Computed values

With GGA-PBEsol, we obtain for orthorhombic HfSn₂GeO₈ [Cmm2, orthorhombic] a static k value of 16.0.